DFT results

[optB86b-vdW on r²SCAN geometries] platinum dialuminide (PtAl₂) (Fm-3m), Sc_Pt, chemical potentials bounded by the elemental phases or spontaneous vacancy formation, competing compounds not considered (remark: not checked against measurements): defect formation energy of dissolved Sc, Pt-rich chemical potentials, bulk Sc reference = 4.00 eV, defect formation energy of dissolved Sc, Al-rich chemical potentials, bulk Sc reference = 1.34 eV
[r²SCAN] amorphous In-Ga-Zn oxide (In:Ga:Zn = 1:3:2), In atom (bonded to 6 O; 2.87 Å from the defect) at interstitial H (charge -1; as a hydroxyl; nearest metals Ga at 2.5 Å, Zn at 2.5 Å, Zn at 2.6 Å, Ga at 2.7 Å and In at 2.9 Å) (remark: such values missed their lab check, which had only other elements; a learned potential made the glass; metals trap two of the electrons, and in HSE06 such forms are almost never as stable as charge +1; includes a lasting rearrangement of the glass): indium-115 quadrupolar coupling C_Q = 231 MHz, electric-field-gradient (EFG) asymmetry η = 0.23
[r²SCAN+rVV10] hydroxylated tetragonal SrTiO3(001), SrO-ended, with 3.3 OH that bridge two Sr and 3.3 lattice OH per nm², etch step *Ti + *OH + HF(g) + NH3(g) → *Ti-F + H2O(g) + NH3(g) (HF turning OH into H2O, with NH3 as the proton's relay, with its F going to Ti), 1.21 nm² cell (remark: the saddle covers only a later part of the step; the surface is metastable, as it has a lower form): atomic charge of the reacting Ti atom at the transition state from Bader analysis = 2.29 e, atomic charge of the reacting O atom at the transition state from Bader analysis = -1.29 e, atomic charge of the reacting F atom at the transition state from Bader analysis = -0.87 e, atomic charge of the reacting N atom at the transition state from Bader analysis = -1.17 e
[PBEsol ΔSCF on r²SCAN+rVV10 geometries] (0001) face of beta-Si₃N₄ bearing 6.0 NH₂ and 6.0 NH species per square nanometre, C atom (in C6H18N3Zr; bonded to 2 H, N and C; one of 2 alike) of the adsorbed product of the step N-Zr(NEtMe)3* + NH3 → N-Zr(NH2)(NEtMe)2* + HNEtMe (earlier: Zr(NEtMe)4 binds at N-H and loses NEtMe as HNEtMe), at a coverage of 0.67/nm² (remark: not checked against measurements; the product may have lower forms): C 1s core-level shift (CLS) vs. gas-phase TEMAZ C bonded to 2 H, N and C = -1.52 eV